Calculated properties

With r²SCAN, we obtain for Ga3MnNi3Si2 (#8) a volume of 12.7 Å3/atom. Calculations on InO8Sn2Ta (#12) with r²SCAN yield a volume of 12.2 Å3/atom.